Q: What does HSE give for Zn₆HgSe₇ (space group R3m)?
A: The electron effective mass m* is 0.12 m0.

Task: estimate the PBEsol+DMFT result for GaNi₃Co₄ (space group I4/mmm) ((001) in-plane biaxial strain of -1%).
Answer: calculated bandgap 0.00 eV